First-principles data

InGaZnO4 (amorphous, low density, 5.53 g/cm³), In atom (neighbours O at 2.03, 2.05, 2.07 and 2.13 Å; nearest metal Zn at 3.11 Å; 2.36 Å from the defect) at an O vacancy (charge +2; the missing O was bonded to 2 In and 1 Ga; nearest metals In at 2.4 Å, In at 2.5 Å, Ga at 2.9 Å, Ga at 3.0 Å and Zn at 3.1 Å) by HSE06 ΔSCF on r²SCAN geometries (remark: not checked against measurements; a learned potential made the glass; without the cell's charged background, about 0.2 eV higher per unit of positive charge) → ΔEB(In 3d) with respect to the pristine-film In average 0.81 eV
W_2 cluster on α-cristobalite SiO2(101) with 4.9 Si-CH3 groups per nm², lowest-energy geometry found, no chemical reaction with the support by rev-vdW-DF2 (remark: the same calculation in r2SCAN+rVV10 missed its lab check; rests on an intact structure that is metastable against reacting with the surface) → energy gain per atom on clustering of isolated adatoms (positive if clustering is favourable) 2.61 eV, adatom detachment energy (one atom, final state an isolated adatom) 5.22 eV